Calculated properties

Formula, System, Method, Remark, Result
amorphous InGaZnO4 (cooled at 270 K/ps), "O atom (of a hydroxyl; neighbours Ga at 1.92 Å (which has 4 O), Zn at 2.17 Å (4 O), In at 2.19 Å (6 O); H at 0.989 Å; 0.99 Å from the defect) at interstitial H (charge +1; as a hydroxyl; nearest metals Ga at 2.4 Å, Zn at 2.6 Å, Ga at 2.6 Å, In at 2.7 Å and In at 2.7 Å), 1 eV broadening, energy scale calibrated to ZnO's measured peak", r2SCAN with a full core hole, such values missed their lab check; a learned potential made the glass, onset of the O K-edge absorption (where the cross-section reaches 0.25 Mb) 534.00 eV; centroid of the O K-edge absorption (over 528 to 548 eV) 539.93 eV; peak energy of the O K-edge absorption (1st of 3 peaks) 535.7 eV; peak energy of the O K-edge absorption (2nd of 3 peaks) 537.3 eV; peak energy of the O K-edge absorption (3rd of 3 peaks) 539.8 eV
amorphous indium gallium zinc oxide with an atomic ratio of In:Ga:Zn = 1:3:6, "O atom (neighbours Ga at 1.86 Å (which has 4 O), Zn at 1.97 Å (5 O), Zn at 2.03 Å (4 O), Zn at 2.07 Å (4 O)), defect-free, quenched sample 6, 1 eV broadening, energy scale calibrated to ZnO's measured peak", r2SCAN with a full core hole, such values missed their lab check; a learned potential made the glass, onset of the O K-edge absorption (where the cross-section reaches 0.25 Mb) 532.75 eV; centroid of the O K-edge absorption (over 528 to 548 eV) 538.60 eV; peak energy of the O K-edge absorption (the only peak) 536.7 eV
amorphous indium zinc oxide with an atomic In:Zn ratio of 1:5, "O atom (neighbours Zn at 1.89 Å (which has 4 O), Zn at 1.92 Å (4 O), Zn at 1.95 Å (4 O), Zn at 2.39 Å (5 O)), defect-free, quenched sample 2, 1 eV broadening, energy scale calibrated to ZnO's measured peak", r2SCAN with a full core hole, such values missed their lab check; a learned potential made the glass, onset of the O K-edge absorption (where the cross-section reaches 0.25 Mb) 531.79 eV; centroid of the O K-edge absorption (over 528 to 548 eV) 538.48 eV; peak energy of the O K-edge absorption (1st of 3 peaks) 533.7 eV; peak energy of the O K-edge absorption (2nd of 3 peaks) 537.3 eV; peak energy of the O K-edge absorption (3rd of 3 peaks) 542.6 eV
amorphous indium gallium zinc oxide with an atomic ratio of In:Ga:Zn = 3:1:2, "O atom (neighbours Ga at 1.98 Å (which has 4 O), Zn at 2.11 Å (4 O), In at 2.12 Å (5 O), Ga at 2.22 Å (5 O); 2.39 Å from the defect) at an O vacancy (charge 0; the missing O was bonded to 3 In and 1 Ga; nearest metals In at 1.5 Å, Ga at 1.8 Å, In at 2.3 Å, In at 2.4 Å and Zn at 3.0 Å), 1 eV broadening, energy scale calibrated to ZnO's measured peak", r2SCAN with a full core hole, such values missed their lab check; a learned potential made the glass; it may ionize in a larger cell, onset of the O K-edge absorption (where the cross-section reaches 0.25 Mb) 531.22 eV; centroid of the O K-edge absorption (over 528 to 548 eV) 538.47 eV; peak energy of the O K-edge absorption (1st of 3 peaks) 535.2 eV; peak energy of the O K-edge absorption (2nd of 3 peaks) 537.8 eV; peak energy of the O K-edge absorption (3rd of 3 peaks) 545.8 eV
amorphous indium zinc oxide with an atomic In:Zn ratio of 1:2, "O atom (neighbours Zn at 1.92 Å (which has 4 O), Zn at 1.94 Å (3 O), Zn at 2.05 Å (4 O), In at 2.14 Å (6 O); 2.52 Å from the defect) at an O vacancy (charge 0; the missing O was bonded to 2 In and 2 Zn; nearest metals Zn at 1.7 Å, In at 1.8 Å, In at 2.1 Å, Zn at 2.9 Å and Zn at 3.5 Å), 1 eV broadening, energy scale calibrated to ZnO's measured peak", LAK with a full core hole on r2SCAN geometries, such values missed their lab check; a learned potential made the glass; it may ionize in a larger cell, onset of the O K-edge absorption (where the cross-section reaches 0.25 Mb) 531.86 eV; centroid of the O K-edge absorption (over 528 to 548 eV) 538.77 eV; peak energy of the O K-edge absorption (1st of 4 peaks) 533.9 eV; peak energy of the O K-edge absorption (2nd of 4 peaks) 537.0 eV; peak energy of the O K-edge absorption (3rd of 4 peaks) 539.2 eV; peak energy of the O K-edge absorption (4th of 4 peaks) 546.3 eV
amorphous indium gallium zinc oxide with an atomic ratio of In:Ga:Zn = 2:1:2, "O atom (neighbours Ga at 1.90 Å (which has 4 O), Zn at 1.96 Å (4 O), Zn at 2.02 Å (4 O), In at 2.42 Å (5 O)), defect-free, quenched sample 7, 1 eV broadening, energy scale calibrated to ZnO's measured peak", r2SCAN with half a core hole, such values missed their lab check; a learned potential made the glass, onset of the O K-edge absorption (where the cross-section reaches 0.25 Mb) 531.95 eV; centroid of the O K-edge absorption (over 528 to 548 eV) 538.79 eV; peak energy of the O K-edge absorption (1st of 2 peaks) 534.5 eV; peak energy of the O K-edge absorption (2nd of 2 peaks) 537.9 eV
amorphous In-Ga-Zn oxide (In:Ga:Zn = 1:1:2), "O atom (neighbours Ga at 1.85 Å (which has 4 O), Zn at 1.90 Å (4 O), Ga at 1.93 Å (3 O); 3.07 Å from the defect) at an O vacancy (charge 0; the missing O was bonded to 1 Ga and 2 Zn; nearest metals Zn at 1.6 Å, Ga at 1.6 Å, Zn at 2.1 Å, Zn at 3.3 Å and Ga at 3.3 Å), 1 eV broadening, energy scale calibrated to ZnO's measured peak", LAK with a full core hole on r2SCAN geometries, such values missed their lab check; a learned potential made the glass; includes a lasting rearrangement of the glass, onset of the O K-edge absorption (where the cross-section reaches 0.25 Mb) 531.97 eV; centroid of the O K-edge absorption (over 528 to 548 eV) 538.56 eV; peak energy of the O K-edge absorption (1st of 2 peaks) 536.0 eV; peak energy of the O K-edge absorption (2nd of 2 peaks) 539.3 eV
amorphous indium gallium zinc oxide with an atomic ratio of In:Ga:Zn = 3:1:1, "O atom (neighbours Ga at 1.91 Å (which has 5 O), In at 2.07 Å (5 O), In at 2.15 Å (6 O)), defect-free, quenched sample 5, 1 eV broadening, energy scale calibrated to ZnO's measured peak", r2SCAN with a full core hole, such values missed their lab check; a learned potential made the glass, onset of the O K-edge absorption (where the cross-section reaches 0.25 Mb) 531.45 eV; centroid of the O K-edge absorption (over 528 to 548 eV) 538.49 eV; peak energy of the O K-edge absorption (1st of 5 peaks) 532.9 eV; peak energy of the O K-edge absorption (2nd of 5 peaks) 535.2 eV; peak energy of the O K-edge absorption (3rd of 5 peaks) 536.9 eV; peak energy of the O K-edge absorption (4th of 5 peaks) 539.6 eV
amorphous indium gallium zinc oxide with an atomic ratio of In:Ga:Zn = 1:3:2, O atom (of those within 4 Å) whose 1s level changes most at an O vacancy (charge 0), LAK with a full core hole on r2SCAN geometries, such values missed their lab check; a learned potential made the glass; some sites include a lasting rearrangement of the glass, "onset of the O K-edge absorption (where the cross-section reaches 0.25 Mb, with 1 eV broadening, calibrated to ZnO's measured peak, mean over 32 sites) 532.18 eV; onset of the O K-edge absorption (where the cross-section reaches 0.25 Mb, with 1 eV broadening, calibrated to ZnO's measured peak, lowest of 32 sites) 531.41 eV; onset of the O K-edge absorption (where the cross-section reaches 0.25 Mb, with 1 eV broadening, calibrated to ZnO's measured peak, highest of 32 sites) 532.90 eV; scatter (1σ) of the onset of the O K-edge absorption (over 32 sites) 0.38 eV; onset of the O K-edge absorption (where the cross-section reaches 0.25 Mb, with 1 eV broadening, calibrated to ZnO's measured peak, mean over the 10 sites where it's bonded to 2 Ga and 1 Zn) 532.27 eV; onset of the O K-edge absorption (where the cross-section reaches 0.25 Mb, with 1 eV broadening, calibrated to ZnO's measured peak, mean over the 5 sites where it's bonded to 1 Ga and 3 Zn) 532.02 eV"
amorphous indium gallium zinc oxide with an atomic ratio of In:Ga:Zn = 2:3:1, "O atom (neighbours In at 2.08 Å (which has 6 O), In at 2.09 Å (6 O), In at 2.14 Å (6 O)), defect-free, quenched sample 7, 1 eV broadening, energy scale calibrated to ZnO's measured peak", r2SCAN with half a core hole, such values missed their lab check; a learned potential made the glass, onset of the O K-edge absorption (where the cross-section reaches 0.25 Mb) 531.62 eV; centroid of the O K-edge absorption (over 528 to 548 eV) 538.54 eV; peak energy of the O K-edge absorption (1st of 2 peaks) 533.4 eV; peak energy of the O K-edge absorption (2nd of 2 peaks) 538.3 eV
amorphous indium gallium zinc oxide with an atomic ratio of In:Ga:Zn = 10:1:1, "O atom (neighbours Zn at 2.12 Å (which has 4 O), In at 2.15 Å (5 O), In at 2.15 Å (6 O), In at 2.18 Å (5 O)), defect-free, quenched sample 7, 1 eV broadening, energy scale calibrated to ZnO's measured peak", r2SCAN with half a core hole, such values missed their lab check; a learned potential made the glass, onset of the O K-edge absorption (where the cross-section reaches 0.25 Mb) 531.52 eV; centroid of the O K-edge absorption (over 528 to 548 eV) 538.41 eV; peak energy of the O K-edge absorption (1st of 3 peaks) 533.4 eV; peak energy of the O K-edge absorption (2nd of 3 peaks) 538.1 eV; peak energy of the O K-edge absorption (3rd of 3 peaks) 546.0 eV
amorphous In-Ga oxide (In:Ga = 1:2), "O atom (neighbours Ga at 1.86 Å (which has 4 O), In at 2.09 Å (5 O), Ga at 2.12 Å (5 O), In at 2.26 Å (6 O)), defect-free, quenched sample 4, 1 eV broadening, energy scale calibrated to ZnO's measured peak", r2SCAN with half a core hole, such values missed their lab check; a learned potential made the glass, onset of the O K-edge absorption (where the cross-section reaches 0.25 Mb) 532.24 eV; centroid of the O K-edge absorption (over 528 to 548 eV) 539.16 eV; peak energy of the O K-edge absorption (1st of 4 peaks) 533.8 eV; peak energy of the O K-edge absorption (2nd of 4 peaks) 540.7 eV; peak energy of the O K-edge absorption (3rd of 4 peaks) 543.9 eV; peak energy of the O K-edge absorption (4th of 4 peaks) 546.1 eV